{"compound": "the gas-phase reaction Ir(hfac)(chd) + H2 → IrH(chd) + Hhfac", "system": "chd: 1,3-cyclohexadiene, hfac: hexafluoroacetylacetonato", "method": "transition-state theory on r2SCAN-D4//PBE0-D3(BJ)", "remark": "not checked against measurements; the saddle lies below the separated products; oxidative addition wasn't searched", "decadic logarithm of the rate per molecule (s⁻¹) at T = 200 °C with 100 Pa of the co-reactant": -9.3, "decadic logarithm of the rate per molecule (s⁻¹) at T = 300 °C with 100 Pa of the co-reactant": -5.8, "decadic logarithm of the rate per molecule (s⁻¹) at T = 400 °C with 100 Pa of the co-reactant": -3.3}
{"compound": "gas-phase reaction Cr(Me-amd)3 + H2O → Cr(OH)(Me-amd)2 + HMe-amd", "system": "Me-amd: N,N'-dimethylacetamidinato", "method": "transition-state theory on ωB97M(2)//PBE0-D3(BJ)", "remark": "not checked against measurements; the saddle lies below the separated products; a lower saddle may have been missed; the barrier from the reactants' complex may be much higher", "decadic logarithm of the rate per molecule (s⁻¹) at T = 200 °C with 100 Pa of the co-reactant": -2.5, "decadic logarithm of the rate per molecule (s⁻¹) at T = 300 °C with 100 Pa of the co-reactant": -1.8, "decadic logarithm of the rate per molecule (s⁻¹) at T = 400 °C with 100 Pa of the co-reactant": -1.3}